First-principles data

Q: What does r2SCAN+SOC give for holes in GaAlP2 (R3m)?
A: The S at carrier concentration 1e+18 cm⁻³ and T = 600 K is 652 uV/K, the S at carrier concentration 1e+19 cm⁻³ and T = 600 K is 454 uV/K, the S at carrier concentration 1e+20 cm⁻³ and T = 600 K is 262 uV/K and the S at carrier concentration 1e+21 cm⁻³ and T = 600 K is 98 uV/K.

Task: estimate the r2SCAN+SOC result for α-Ta2C (P-3m1) (remark: The undoped crystal's own electrons and holes change the coefficient by 10 μV/K or more up to 10²¹ per cm³ at 300 K, up to 10²¹ at 600 K and up to 10²¹ at 900 K, and the second set's often at heavier doping and lower temperature too. Those values, of which some even have their sign reversed, hang on the overlap, and on giving electrons and holes the same relaxation time. r2SCAN can close a real gap. HSE06 gives these bands no gap).
Answer: ratio of a-axis electrical conductivity to relaxation time at 300 K without doping 160 ×10¹⁸ per Ω m s, ratio of a-axis electrical conductivity to relaxation time at 600 K without doping 170 ×10¹⁸ per Ω m s, ratio of a-axis electrical conductivity to relaxation time at 900 K without doping 170 ×10¹⁸ per Ω m s, σcc/τ at zero doping and T = 300 K 220 ×10¹⁸ per Ω m s, σcc/τ at zero doping and T = 600 K 220 ×10¹⁸ per Ω m s and σcc/τ at zero doping and T = 900 K 220 ×10¹⁸ per Ω m s

Task: estimate the r2SCAN result for RuAlO4 (#14) (at 600 K).
Answer: ω at 50% κph accumulation 113 cm⁻¹ and ω at 90% κph accumulation 294 cm⁻¹

Task: estimate the HSE06 result for sodium manganese pyrophosphate (#2).
Answer: electronic contribution to the dielectric constant 2.52, refr. index 1.59, optical anisotropy Δn 0.012, below-gap reflectance 0.052 and clamped-ion polarisability 11.6 Å³ per formula unit

Q: What does r2SCAN give for Cu2AgPS4 (#31)?
A: The RMS atomic displacement (P, a axis, 298 K) is 0.086 Å, the r.m.s. amplitude of vibration of phosphorus parallel to the b axis at 298 K is 0.085 Å, the square root of the c-axis mean-square displacement (MSD) of P at 298 K is 0.082 Å, the RMS atomic displacement (S, a axis, 298 K) is 0.099 Å, the r.m.s. amplitude of vibration of sulfur parallel to the b axis at 298 K is 0.106 Å and the square root of the c-axis mean-square displacement (MSD) of S at 298 K is 0.096 Å.

Task: estimate the r2SCAN+U result for tavorite-type lithium nickel fluorosulfate.
Answer: RMS atomic displacement (Li, a axis, 298 K) 0.110 Å, r.m.s. amplitude of vibration of lithium parallel to the b axis at 298 K 0.121 Å, square root of the c-axis mean-square displacement (MSD) of Li at 298 K 0.171 Å, RMS atomic displacement (Ni, a axis, 298 K) 0.082 Å, r.m.s. amplitude of vibration of nickel parallel to the b axis at 298 K 0.081 Å and square root of the c-axis mean-square displacement (MSD) of Ni at 298 K 0.085 Å

Task: estimate the r2SCAN result for Zr9Mo4O3 (P63/mmc) (at 600 K).
Answer: third-order force as a percentage of the second-order force for classical thermal displacements 17, four-phonon share of heat-carrying phonon scattering in per cent 4 and coherence contribution to lattice thermal conductivity in percent 8

Q: What does r2SCAN give for BaGe6 (Cmcm)?
A: The electrical resistivity at 300 K is 42.0 μΩ-cm.

Q: What does r2SCAN give for LaCuSeS (P21/c)?
A: The ωLO,max is 302 cm⁻¹.

Q: What does r2SCAN give for InLaPO (#166)?
A: The square root of the c-axis mean-square displacement (MSD) of O at 298 K is 0.086 Å and the O RMS displacement ⊥ c at 298 K is 0.087 Å.

Task: estimate the r2SCAN+U result for PdMnAgO4 (#74).
Answer: one-dimensional rms displacement of Ag atoms at 298 K 0.107 Å, one-dimensional rms displacement of Mn atoms at 298 K 0.079 Å, one-dimensional rms displacement of Pd atoms at 298 K 0.069 Å and one-dimensional rms displacement of O atoms at 298 K 0.086 Å

Q: What does r2SCAN+U give for beta-manganese tetraborate (at 300 K)?
A: The third-order force as a percentage of the second-order force for classical thermal displacements is 10, the four-phonon share of heat-carrying phonon scattering in per cent is 3 and the coherence contribution to lattice thermal conductivity in percent is 2.